| formula | space group | case | theory | remark | result |
|---|---|---|---|---|---|
| HZO | #7 | Ag_Hf, net spin 2 μB at charge +1 and 1 μB at charge 0, in a metastable form at charge 0 | r2SCAN | the same atoms are lower as another defect; the spin is unsure; one charge would lose its carrier to a band; the host also self-traps holes; such energies were too low in their lab check | vertical photoionization energy (hole release from charge +1) 0.72 eV |
| MgO | Fm-3m | interstitial O, net spin 0 μB at charge 0 and 1 μB at charge -1 | r2SCAN | one charge is never the lowest (negative U); such energies were too low in their lab check | vertical photoionization energy (electron release from charge -1) 4.15 eV; vertical emission energy if radiative (hole capture at charge -1) 1.54 eV |
| monoclinic gallium oxide | - | (S_O + V_O) complex, on the O site with 3 Ga neighbours at a mean 1.91 Å and the O site with 4 Ga neighbours at a mean 2.01 Å, net spin 0 μB at charge +2 and 1 μB at charge +1, in a metastable form at charge +1 | r2SCAN | one charge is never the lowest (negative U); one charge would lose its carrier to a band; such energies were too low in their lab check | vertical photoionization energy (electron release from charge +1) 0.69 eV |
| gallium phosphide | - | P_Ga, net spin 0 μB at charge 0 and 1 μB at charge -1 | HISS | such values missed their lab check | vertical photoionization energy (electron release from charge -1) 0.64 eV; vertical emission energy if radiative (hole capture at charge -1) 1.91 eV |